Simulation summary

- the transition state of the gas-phase protolysis GeH(OH)3 + H2O → Ge(OH)4 + H2, singlet path: ωB97X-D3(BJ) hydrogen–hydrogen separation in the developing bond 0.99 angstrom, Mayer bond order of the forming H-H bond 0.50
- TS of the protolysis GeH3OCH3(g) + CH3OH(g) → GeH2(OCH3)2(g) + H2(g), singlet path: ωB97X-D3(BJ) hydrogen–hydrogen separation in the developing bond 1.12 angstrom, Mayer bond order of the forming H-H bond 0.42
- TS of the protolysis AlH(CH3)2(g) + CH3SH(g) → Al(CH3S)(CH3)2(g) + H2(g), singlet path: ωB97X-D3(BJ) hydrogen–hydrogen separation in the developing bond 1.15 angstrom, Mayer bond order of the forming H-H bond 0.29